Simulation summary

crystal; space group; case; functional; remark; result
SrLaAg2Sb2; P-3m1; -; revTPSS; -; average DOS within approximately ±0.2 eV of the Fermi level 0.385 states/eV per atom
ordered Hg0.25Zn0.5Cd0.25S0.25Se0.75; Cm; -1.5% isotropic strain within the (001) plane; Stillinger-Weber (force field); -; "energy relative to the unstrained structure 3.523 meV/atom; average in-plane stress (tensile positive) -1.532 GPa"
Hf3TaC4; Pmmm; -; PET-OMAD-S (machine-learned potential); -; "Voigt–Reuss–Hill shear modulus 172.8 GPa; Hill-averaged Young's modulus 421.9 GPa; Voigt-Reuss-Hill Poisson ratio ν_VRH 0.221; longitudinal sound speed in the polycrystalline material 6.003 km s⁻¹; vt (polycrystal) 3.592 km s⁻¹; Debye temperature from elastic constants 519.0 K"
ordered Rb0.5Na0.5IO3; Pm; -; HSE06; -; minimum optical phonon frequency ω_min at the Γ point (imaginary modes negative) -40.00 1/cm
NiCuAl2; P4/mmm; on the lattice of NiPtAl2; PET-OMat-S (machine-learned potential); without LO-TO splitting; top zone-centre optical mode 307 1/cm
Cu3PTe4; P-43m; -; PBEsol; -; cell volume per atom 25.1 Å^3/atom
Ba2SrCdS4; P2/m; -; PBEsol; -; conduction-band effective mass 0.23 m_e
ordered Ga0.4Al0.6P; Cm; at the lattice parameters of Ga2Al3As5; r2SCAN; -; "minimum optical phonon frequency ω_min at the Γ point (imaginary modes negative) 99.35 1/cm; average ε∞ 8.527; orientationally averaged refractive index in the long-wavelength limit 2.920"
Nb5Cu; P4/mmm; -; TM; -; average DOS within approximately ±0.2 eV of the Fermi level 1.040 states/eV per atom
In5Al3N8; Cm; -; DSH; -; calculated VBM–CBM gap 1.87 eV
Sn2Cd3S2Te3; R-3m; -; PBEsol; -; E_form -0.35 eV per atom
ordered Ti3Al0.5In0.5N; Fm-3m; -; LDA; -; "average DOS within approximately ±0.4 eV of the Fermi level 1.046 states/eV per atom; highest zone-center phonon frequency of the computed cell 649.5 1/cm"